DFT results

Formula & Symmetry & experimental value & Theory & Result \\
\hline
rock-salt MgSe & Fm-3m & MgSe (zinc blende, F-43m): band gap 4.05 eV (300 K) & HSE & calculated band gap 2.7 eV \\
Ag2SiO3 & Cmcm & - & GGA-PBEsol & formation energy -1.4 eV/atom \\
cubic Mo$_3$Ti & Pm$\bar{3}$n & - & PET-OMat-S (machine-learned potential) & longitudinal speed of sound in a polycrystal 6.086 km/s; transverse speed of sound in a polycrystal 3.194 km/s; elastic Debye temperature 421.8 K \\
tetragonal WMoC & I$\bar{4}$m2 & - & r²SCAN & elastic constant C33 522.1 GPa; elastic constant C44 161.7 GPa; Poisson's ratio (Hill average) 0.251; longitudinal speed of sound in a polycrystal 6.555 km/s; transverse speed of sound in a polycrystal 3.778 km/s; elastic Debye temperature 541.1 K \\